Computed values

r²SCAN+rVV10 run on Cs2TeI (Cmcm) finished: nearest neighbours (Te–Te) = 3.22 Å, nearest neighbours (Cs–Te) = 3.61 Å, nearest neighbours (Cs–I) = 3.76 Å
r²SCAN run on Ag3In2Sn (Cmcm) finished: nearest neighbours (Ag–Ag) = 2.82 Å, nearest neighbours (Ag–In) = 2.86 Å, nearest neighbours (Ag–Sn) = 2.89 Å